Simulation summary

## HfSnTe3S in P-1
HSE12s results
remark: doubtful: it includes the strain energy of another functional's geometry
energy of mixing from HfSnS4 and HfSnTe4 in the C2/m structure: 7.237 meV/atom

## zinc-blende SrO in #216
DFT (r2SCAN) results
formation energy: -2.77 eV/atom
observed: SrO (NaCl type, Fm-3m): formation enthalpy -592 kJ/mol (298 K)

## ordered Ba0.75Ca0.25Se in #123, uniaxial [110] strain of -4.5%, laterally clamped
DFT-PBEsol results
lowest optical phonon at the zone centre (negative if imaginary): 35.84 cm⁻¹
mean electronic relative permittivity: 5.770
long-wavelength refractive index (mean over directions): 2.402

## LaLuAg2Cu2Zn6 in #44, +1.6% biaxial strain parallel to (010), zero out-of-plane strain
DFT-PBEsol results
density of states within about 0.4 eV of the Fermi level: 0.481 states/eV per atom
energy relative to the unstrained cell: 5.626 meV/atom
mean in-plane stress, positive in tension: 3.152 GPa

## PdMn7 in Fm-3m, -2% biaxial strain in the (001) plane
SevenNet-l3i5 (machine-learned potential) results
energy relative to the unstrained cell: 6.631 meV/atom
mean in-plane stress, positive in tension: -5.098 GPa

## Ta4InC2P in P-6m2
MACE-MPA-0 (machine-learned potential) results
remark: without LO-TO splitting
highest zone-center phonon frequency: 529 cm-1

## Mo in Im-3m, -1.5% uniaxial strain along [001]
HSE12s results
density of states within about 0.2 eV of the Fermi level: 0.450 states/eV per atom
mean Fermi velocity: 9.555 10⁵ m/s

## YScV2O8 in I-4, -0.75% biaxial strain in the (001) plane
DFT-PBEsol results
volume: 10.9 Å³/atom